Simulation summary

| compound | symmetry | functional | computed band gap [eV] |
|---|---|---|---|
| Na3VO3Se | R3c | r2SCAN+rVV10 | 3.1 |
| ZrScCN | P4/mmm | r²SCAN | 0.0 |